When a (100) slab of tetragonal TiSrO3 in I4/mcm (outermost layer O, subsurface SrTiO) is calculated with r2SCAN, the tensile surface stress averaged over directions is -0.2 N/m. When S on Se's site in 2H-WSe2 in P63/mmc (in the growth that favours it most) is calculated with r2SCAN+rVV10 with HSE06 band edges, the formation energy with Fermi level in mid gap is 0.04 eV. We ran HSE06 on a random solid solution of Ba0.246Ca0.754O in Fm-3m and found that its theoretical band gap with spin-orbit coupling is 4.22 eV. When antisite Se on the Hg sublattice in ordered Mg0.5Hg0.5Se in P3m1 is calculated with r2SCAN+rVV10 with HSE06 band edges (remark: further charges may be stable), the zero phonon line (electron capture at charge +1) is 0.67 eV, the relaxation energy (electron capture at charge +1) is 0.46 eV, the mean phonon energy (electron capture at charge +1) is 20 meV, the lower bound on the Huang Rhys factor (electron capture at charge +1) is 23.0 and the classical barrier to nonradiative capture (electron capture at charge +1) is 0.02 eV. We ran r2SCAN with HSE06 band edges on O on P's site in chalcopyrite Ga2AsP in I-42d and found that its emission width at 300 K (hole capture at charge 0) is 0.22 eV. We ran r2SCAN with HSE06 band edges on antisite F on the N sublattice in YCN2F in P2_1/m (defect on 2e at 0.14, 0.25, 0.88, at the chemical potentials of the phases the host would decompose to) (remark: further charges may be stable) and found that its formation energy with Fermi level at valence band top (charge +2) is 0.27 eV, its formation energy with Fermi level at valence band top (charge +1) is 2.02 eV and its formation energy with Fermi level at valence band top (charge 0) is 1.92 eV. When a Co-for-Mg substitution in NbMg2LaN4 in Pmn2_1 is calculated with HSE06, the transition level above valence band (+2/+1) is 0.10 eV, the transition level below conduction band (+2/+1) is 3.40 eV, the transition level above valence band (+1/0) is 0.82 eV, the transition level below conduction band (+1/0) is 2.69 eV, the transition level above valence band (0/-1) is 2.93 eV and the transition level below conduction band (0/-1) is 0.58 eV. We ran HSE06 on a random solid solution of WTe1.867S0.133 in P6_3/mmc and found that its theoretical band gap with spin-orbit coupling is 1.09 eV, its theoretical least direct gap is 1.40 eV and its theoretical gap bowing is 0.46 eV.